DFT results

formula  symmetry  case  theory  effective mass of electrons [m_0]
HgBe3S2Se2  Pmm2  under biaxial strain of -2% in the (010) plane  PBEsol+D3(BJ)  0.23